Simulation summary

- one Co adatom on the Cu(110) surface biaxially compressed by 1.5%: r2SCAN+rVV10 place-exchange energy with a surface atom -0.030 eV